## 4H-silicon carbide, gallium substitutional on silicon next to silicon on the carbon site, 4H polytype, charge 0, spin 1/2, on the hexagonal site of Si and the quasi-cubic site of C, about Cs symmetry, nucleus: C with 4 Si at 1.87 to 1.89 Å, 3.1 Å from the atom with the most spin
DD-PBE0 on HSE06 geometries results
A_iso(¹³C): 7.41 MHz
¹³C anisotropic hyperfine parameter b (A∥ = a + 2b): 2.85 MHz
local spin population from Voronoi analysis: 0.027 electrons

## C (Fd-3m), Cr on C's site, charge -1, spin 1/2, about D2d symmetry, nucleus: C with 4 C at 1.50 to 1.56 Å, 2.56 Å from the atom with the most spin, mean of 4 alike
r2SCAN on HSE06 geometries results
remark: in a test radical the isotropic part was over 25% off the all-electron value
A_iso(¹³C): 36.0 MHz
¹³C anisotropic hyperfine parameter b (A∥ = a + 2b): 2.16 MHz